| Formula | Space group | Method | Heat of formation [eV/atom] |
|---|---|---|---|
| hexagonal YNi4B | P6/mmm, hexagonal | DFT (r2SCAN) | -0.46 |